{"formula": "NaB2F7", "sg": "R-3, #148", "xc": "r²SCAN", "optical dielectric constant calculated with r2SCAN": 1.57}
{"formula": "C3H3S2Br", "sg": "P21/m, #11", "xc": "r2SCAN+D4", "density [g/cm^3]": 2.11, "E_hull (compound itself excluded from the hull) [meV per atom]": 151}
{"formula": "GdTiN2", "sg": "R-3m, #166", "xc": "r²SCAN", "density [g/cm^3]": 8.08, "E_hull (compound itself excluded from the hull) [meV per atom]": 126, "crystal binding energy relative to isolated atoms [eV atom⁻¹]": 6.31, "N(EF) [per eV per atom]": 0.32}
{"formula": "Ba(OH)2·H2O", "sg": "Pmc21", "xc": "HSE06", "theoretical band-gap energy [eV]": 6.11}
{"formula": "MoReOs", "sg": "Ama2, #40", "xc": "r²SCAN", "average volume per atom [Å³ per atom]": 14.8}
{"formula": "SrGa2H2", "sg": "P-3m1, #164", "xc": "r²SCAN", "theoretical band-gap energy [eV]": 0.00}
{"formula": "MgCd(CO3)2", "sg": "P-31c, #163", "xc": "HSE06", "theoretical minimum direct band gap [eV]": 6.10}
{"formula": "Na2CoTe2", "sg": "Ibam, #72", "case": "double counting: following, kelvin: 600", "xc": "PBEsol+DMFT at 600 K", "share of the density of states projected onto magnetic ions at the poorer edge of that gap [%]": 64}
{"formula": "Sr2MnGaO5", "sg": "P4/mmm, #123", "xc": "r2SCAN+U", "magnetic moment per atom [Bohr magnetons per atom]": 0.00}
{"formula": "CsNaMn2As2", "sg": "P4/nmm, #129", "xc": "r²SCAN", "theoretical minimum direct band gap [eV]": 1.13}
{"formula": "ThCr2Si2-type LaCo2P2", "sg": "I4/mmm, #139", "xc": "PBE", "density [g/cm^3]": 6.61, "E_hull (compound itself excluded from the hull) [meV per atom]": -26, "crystal binding energy relative to isolated atoms [eV atom⁻¹]": 5.26, "N(EF) [per eV per atom]": 0.69}
{"formula": "sodium yttrium bromide (Na3YBr6)", "sg": "P-31c, #163", "xc": "PBE", "formation energy [eV atom⁻¹]": -1.72}
{"formula": "Tl2LuInSe4", "sg": "I-42m, #121", "xc": "HSE06", "theoretical band-gap energy [eV]": 1.35}
{"formula": "Mn3Fe2Se6", "sg": "C2, #5", "xc": "r²SCAN", "formation energy [eV atom⁻¹]": -0.66}
{"formula": "RbSm2NiO5", "sg": "Pnma", "xc": "r2SCAN+U", "formation energy [eV atom⁻¹]": -2.63}
{"formula": "Na2Au9Zn8", "sg": "R-3m", "xc": "r²SCAN", "average volume per atom [Å³ per atom]": 17.8}